First-principles data

r2SCAN+U gives rhombohedral Ni₂MnSnO₆ in R3, No. 146 an isochoric specific heat at 298 K of 0.482 J/(g K).